Simulation summary

scission of surface-bound CH3NC(CH3)(O)NCH3 into surface-bound CH3NC(CH3)O and CH3N on Cu(111)
functional: harmonic transition-state theory on rev-vdW-DF2
remark: this method missed its lab check on barriers
log10 k_fwd (s⁻¹) at 200 °C: 10.4
log10 k_fwd (s⁻¹) at 300 °C: 11.0
log10 k_fwd (s⁻¹) at 400 °C: 11.4
log10 k_b (s⁻¹ per site, unit coverages) at 300 °C: -3.7

amorphous In-Ga-Zn-O (In:Ga:Zn = 5:1:3), Zn atom (bonded to 5 O at 2.03 to 2.12 Å), defect-free, quenched sample 5
functional: r2SCAN
remark: such values missed their lab check; a learned potential made the glass
QCC C_Q for Zn-67: 16.2 MHz
EFG asymmetry parameter η: 0.32

tetragonal STO, Mg_Ti–F_O pair, charge 0, spin 1/2, on the O site with 4 Sr and 2 Ti at a mean 2.49 Å, about C1 symmetry, nucleus: Ti with 6 O at 1.85 to 2.09 Å, 2.02 Å from the atom with the most spin
functional: HSE06
remark: this charge is never the stable one; some of the distortion may be the host's own
⁴⁷Ti Fermi contact term a_iso: 3.85 MHz
⁴⁷Ti anisotropic hyperfine coupling b (A∥ = a + 2b): -0.28 MHz
nuclear quadrupole coupling constant C_Q of ⁴⁷Ti: 15.7 MHz
EFG asymmetry parameter η: 0.23
integrated spin magnetization in the atom's Voronoi volume: -0.032 electrons
s-orbital spin population in the atom's PAW sphere: -0.002 electrons

bare anatase TiO2(101), F atom (bonded to Ti of the surface; F-surface Ti 1.81 Å) of reacted NF3 (split into NO (with O from the slab, with no bond to the surface) and 3 × F (on Ti)), coverage 0.86 per nm²
functional: HSE06 ΔSCF on r2SCAN+rVV10 geometries
remark: its lab check passed, but had no case like this; other products may be lower
F 1s binding energy (referenced to the vacuum level of the adsorbate-free surface, calibrated to one measured line): 689.53 eV

amorphous Ga-Zn oxide (Ga:Zn = 5:1), O atom (bonded to 3 Ga at 1.83 to 2.07 Å), defect-free, quenched sample 5
functional: r2SCAN
remark: such values missed their lab check; a learned potential made the glass
electric quadrupole coupling constant C_Q of the O-17 nucleus: 5.63 MHz
EFG asymmetry parameter η: 0.49

amorphous Al2O3 film on a β-Ga2O3(-201) substrate, O atom (bonded to 3 Ga at 1.86 to 1.96 Å; 3.0 Å from the defect's centre; 3.1 Å into the β-Ga2O3 from the interface) at an O vacancy (charge 0; 3.1 Å into the β-Ga2O3 from the interface) in a stack
functional: PBEsol ΔSCF on HSE06 geometries
remark: atoms' shifts narrowly missed their lab check; one small model of the interface; the glass has partly ordered
XPS binding-energy shift of O 1s from the same atom's defect-free value: -0.01 eV
initial-state component of the O 1s CLS vs. the same atom in the defect-free cell: 0.11 eV
screening part of the defect-induced O 1s core-level shift (same atom, with vs. without the defect): -0.12 eV

Cu substituting for Al at the coincidence interface of Al3Sc(111) with Si-terminated 3C-SiC(111), most stable site, one solute atom per 1.16 nm², matched at 4:13 surface cells, rotated by 13.9°, SiC strained by 4.1% and 4.1%
functional: r2SCAN
remark: an idealized interface, with no sites tried inside the SiC
closest Cu-Si separation at the solute atom: 2.66 Å
closest Cu-Al separation at the solute atom: 2.66 Å
closest Cu-Sc separation at the solute atom: 2.73 Å
closest Cu-C separation at the solute atom: 3.54 Å
Bader charge of solute Cu: -0.80 e
Hirshfeld magnetic moment of the Cu solute: 0.00 μ_B

gaseous Sc(SiMe3)Cl2, name: dichloro(trimethylsilyl)scandium
functional: CCSD(T)//ωB97X-D3(BJ)
remark: not checked against measurements
vertical ionization potential: 8.25 eV
adiabatic ionisation potential (AIP) for forming the rearranged cation: 7.31 eV
vertical electron affinity (VEA): 1.31 eV
electron affinity (adiabatic): 1.63 eV
E(neutral) − E(anion) at the anion's equilibrium geometry: 1.88 eV

a-GaZnO (Ga:Zn = 1:5), O atom (bonded to 1 Ga and 3 Zn; 2.76 Å from the defect) at interstitial H (charge -1; as a hydroxyl; nearest metals Zn at 2.3 Å, Zn at 2.3 Å, Ga at 2.4 Å, Zn at 2.4 Å and Zn at 2.6 Å)
functional: HSE06 on r2SCAN geometries
remark: such values missed their lab check; a learned potential made the glass; it may ionize in a larger cell; metals trap two of the electrons, and in HSE06 such forms are almost never as stable as charge +1
electric quadrupole coupling constant C_Q of the O-17 nucleus: -2.27 MHz

N_O near the a-SiO2/a-InGaZnO4 interface, 1.3 Å into the amorphous InGaZnO4 from interface 1
functional: HISS
remark: one site in one model; a metastable level in HSE06; includes a wider rearrangement of the stack; an unsure charge correction; its depth differs with its charge; the same calculation in HSE06 missed its lab check
E_t − E_v (+7/+6), a-InGaZnO4: 2.17 eV
E_t − E_v (+4/+3), a-InGaZnO4: 2.07 eV

4H-silicon carbide, Mg_Si–C_Si pair, 4H polytype, charge 0, spin 1, on the hexagonal site of Si and the quasi-cubic site of Si, about C1 symmetry, nucleus: Mg with 4 C at 2.09 to 2.21 Å, part of the defect, 3.12 Å from the atom with the most spin
functional: HSE06
remark: the ground state is unsure
e²qQ/h for ²⁵Mg: -10.2 MHz
EFG asymmetry parameter η: 0.72
integrated spin magnetization in the atom's Voronoi volume: 0.052 electrons
s-orbital spin population in the atom's PAW sphere: -0.004 electrons
p-projected spin magnetization within the atom's PAW sphere: 0.017 electrons
d-orbital spin population in the atom's PAW sphere: 0.007 electrons

CH3N(CH3)CH2CHNCH3(a) → CH3N(CH3)CH2CHNCH2(a) + H(a) on the Al-terminated (100) face of NiAl
functional: rev-vdW-DF2
remark: not checked against measurements
energy of reaction with all species adsorbed separately: 0.00 eV

α-quartz silicon dioxide, Mg_Si–Ga_Si pair, in its lowest form at each charge
functional: DD-r2SCAN
remark: the pair may not be bound; the supercell may bias an open shell's anisotropy; not checked against measurements
∂E^f/∂ε_biax, (001) plane, tensile ε > 0, q = -2, E_F = VBM: -126 meV/%
strain derivative of the defect formation energy for uniaxial stress along [100] (tensile strain positive), charge state -2, E_F at the VBM, minimum over defect orientations: -82 meV/%
upper limit over orientations of the formation energy vs. tensile strain slope, uniaxial stress along [100], charge -2, Fermi energy at the valence band edge: -21 meV/%

reaction RuCp2(g) + 17/7 Al(CH3)3(g) → RuAl(s) + 10/7 Al(CH3)2Cp(g) + CpH(g) + 1/2 H2(g) + 16/7 CH4(g)
functional: ωB97M(2) with measured sublimation enthalpies and rev-vdW-DF2's formation energy of the solid
remark: the same calculation in ωB97M-V missed its lab check
ΔH(298 K) of reaction: -1.03 eV

layered Ruddlesden-Popper perovskite Ca4Zr3O10, (001) film at +2% biaxial strain, space group Pc, the ideal Ruddlesden-Popper cell's axes a ≤ b
functional: LDA
remark: the same calculation in r2SCAN+rVV10 missed its lab check; the Ruddlesden-Popper cell can't hold tilts that may lower it; r2SCAN+rVV10 missed a lab check of how strain shifts anatase's soft mode
soft-mode frequency (E ∥ a): 181 cm^-1
soft phonon frequency for polarization along b: 181 cm^-1
soft phonon frequency for polarization along c: 73 cm^-1
relative contribution of the soft mode to the lattice dielectric constant along a: 0.09
fraction of the b-axis ionic permittivity due to the soft mode: 0.09
proportion of the ionic dielectric response along c arising from the soft phonon: 0.17

the reaction 1/3 AlH3(N(CH3)3)(g) + 1/2 [RhCl(CO)2]2(g) → Rh(s) + 1/3 AlCl3(g) + 1/3 N(CH3)3(g) + 2 CO(g) + 1/2 H2(g)
functional: r2SCAN+rVV10//rev-vdW-DF2
remark: this method missed its lab check, putting depositions too far uphill
reaction energy (electronic): 0.78 eV
Gibbs free energy of reaction at 200 °C and 1 bar partial pressure of each gas: -0.88 eV
Gibbs free energy of reaction at 300 °C and 1 bar partial pressure of each gas: -1.19 eV
Gibbs free energy of reaction at 400 °C and 1 bar partial pressure of each gas: -1.50 eV